Zr4NS in I41md was studied in r2SCAN, where its average Bader charge of Zr equals 1.00 e, its average Bader charge of N equals -2.02 e and its average Bader charge of S equals -1.97 e.
TaSeS in P3m1 was studied in r2SCAN+rVV10, where its average Bader charge of Ta equals 1.84 e, its average Bader charge of Se equals -0.82 e and its average Bader charge of S equals -1.01 e.
Nd3NiAlS7 in P63 was studied in r2SCAN, where its average Bader charge of Nd equals 1.99 e, its average Bader charge of Ni equals 0.82 e, its average Bader charge of Al equals 2.36 e and its average Bader charge of S equals -1.31 e.
Within r2SCAN+U, Y2NiFeO6 in P21/c is found to have an average Bader charge of Y of 2.25 e, an average Bader charge of Ni of 1.38 e, an average Bader charge of Fe of 1.92 e and an average Bader charge of O of -1.30 e.